Calculated properties

| Crystal | Space group | System | measured | Method | Remark | Result |
|---|---|---|---|---|---|---|
| Ba1 Sn3 | P63/mmc, no. 194 | - | formation enthalpy -46.5 kcal/mol (298 K) | r2SCAN+rVV10 | - | enthalpy of formation -0.54 eV per atom |
| Al1 Ti4(100) | Imma, no. 74 | - | - | PBEsol | - | electron work function 4.29 eV |
| Cu1 Gd1 Zn2 | Cmcm, no. 63 | - | - | r2SCAN+rVV10 | - | B0 90 GPa |
| cubic perovskite SrTaO3 | Pm-3m | interstitial Be | - | r2SCAN | - | binding energy (BE) of one additional Be atom -3.27 eV; volume change on inserting one Be atom -3.5 Å3; change in total cell magnetisation on addition of one beryllium atom 0.00 Bohr magnetons |
| Heusler LiAg2In | Fm-3m, no. 225 | - | - | r2SCAN | - | mass density 7.90 g/cm3; E_compound − E_competing phases -13 meV atom⁻¹; cohesion energy 2.65 eV per atom; Fermi-level density of states 0.27 per eV per atom |
| kesterite copper zinc germanium sulfide | - | - | - | r2SCAN+rVV10 | - | enthalpy of formation -0.57 eV per atom |
| PtAg3 | Pm-3m | (111) surface | - | r2SCAN | - | E_surf 1.08 J/m² |
| C1 V54 | P4/mmm, no. 123 | no spin | - | r2SCAN | - | enthalpy of formation -0.02 eV per atom |
| hexagonal tungsten disilicide | - | no spin | WSi2 (CrSi2 type (C40), P6222): density 10.12 g/cm³ (X-ray density) | r2SCAN+rVV10 | - | mass density 10.01 g/cm3; cohesion energy 6.26 eV per atom |
| Hg1 Te1 Y2 | Cmcm, no. 63 | - | - | r2SCAN+rVV10 | - | shear modulus of elasticity 36 GPa; Young modulus 91 GPa |
| Bi2 Sb2 Te3 | R-3m, no. 166 | neutral Te-site vacancy (V_Te) | - | r2SCAN+rVV10 | - | change in net spin moment caused by a single vacancy 0.00 Bohr magnetons |
| HgCd3Se4 | P-43m | - | - | HSE06 with spin-orbit coupling where it matters, averaged at 300 K, over all directions | - | direction-averaged hole mass from HSE06 0.67 m_e |
| In1 O2 Rb1 | R-3m, no. 166 | - | - | HSE06 | - | calculated Eg^dir 3.89 eV |
| Se3 Ta1 Tl1 | Pnma, no. 62 | - | - | r2SCAN+rVV10 | - | enthalpy of formation -0.76 eV per atom |
| Ge1 Ni6 Sc2(001) | C2/m, no. 12 | - | - | r2SCAN | on (001), next to Ni and Sc | r2SCAN CO2* dissociation barrier 0.90 eV; r2SCAN dissociative adsorption energy of CO2 (adjacent fragments) -1.63 eV; ETS for CO2 dissociation in r2SCAN -1.21 eV |
| Ta2B (ditantalum boride) | I4/m, no. 87 | - | Ta2B (C16, I4/mcm): density 15.18 g/cm³ (X-ray density) | r2SCAN | - | mass density 15.23 g/cm3; E_compound − E_competing phases 24 meV atom⁻¹; cohesion energy 7.92 eV per atom; Fermi-level density of states 0.45 per eV per atom |
| brannerite-type thorium titanate | - | neutral Ti-site vacancy (V_Ti), Ti-rich | - | r2SCAN | - | formation energy E_f 13.84 eV |
| Dy2 Ir3 Mn1 | P63/mmc, no. 194 | - | - | r2SCAN | 4f moments left out | net spin moment 0.00 μB/atom |
| Ag2InTe3 | Cc | - | - | r2SCAN+rVV10 | - | shear modulus of elasticity 8 GPa; Young modulus 23 GPa |
| ferroelectric orthorhombic zirconia | - | Ta on the Zr site (Ta_Zr) | - | the study of a defect in HSE06 (with r2SCAN's lattice and size correction) | - | HSE06 donor ionization energy 0.87 eV; acceptor transition level of the defect above the valence band maximum (HSE06) 4.97 eV; deepest defect level from the nearest band edge (HSE06) 0.87 eV |
| BaSnF4 | P4/nmm | - | - | G0W0@r2SCAN | - | calculated G0W0 band gap 6.04 eV |
| Cd2OSe | I-42d | - | - | HSE06 | - | calculated energy band gap 0.84 eV |
| LaPt5 | P6/mmm | - | - | r2SCAN | - | net spin moment 0.00 μB/atom |
| Cu1 Eu1 Ga2 | Cmcm, no. 63 | - | - | r2SCAN+rVV10 | - | enthalpy of formation -0.47 eV per atom |
| Ni2 Si1 Y1 | Pnma, no. 62 | - | - | PBEsol | - | V/N 14.8 Å³ per atom |
| Ag1 C32 Si31 V64 | P-6m2, no. 187 | - | - | r2SCAN | - | calculated energy band gap 0.00 eV |
| zinc-blende beryllium selenide | F-43m, no. 216 | - | bulk modulus 92 GPa (zincblende) | the RPA on the bulk modulus (on r2SCAN's orbitals) | - | B_RPA 82 GPa |
| Hg1 Mg1 Te2 | R3m, no. 160 | - | - | r2SCAN | - | mass density 5.76 g/cm3; E_compound − E_competing phases 11 meV atom⁻¹; cohesion energy 2.30 eV per atom |
| Cu1 Ta2 Te4 | P21/m, no. 11 | face: (0 0 1) | - | PBEsol | - | surface energy γ of the (001) face with its energetically favored termination 0.17 J/m²; work function Φ of the (001) surface (lowest-energy termination) 4.96 eV |
| Al3 Ga4 Ni3 | Im-3m, no. 229 | - | - | r2SCAN | - | V/N 14.3 Å³ per atom |
| BaSm2Te4 | Pnma | - | - | HSE06 | 4f levels left out | calculated Eg^dir 1.34 eV; calculated fundamental gap including spin–orbit effects 1.13 eV |
| β-NaFeO2-type magnesium silicon nitride | - | - | - | the study of doping limits (r2SCAN, against HSE06's band edges) | - | depth of the n-type pinning level below the bottom of the conduction band 0.83 eV; EF − EV at the p-type doping limit 0.65 eV; lower of the n-type and p-type doping limits 0.65 eV |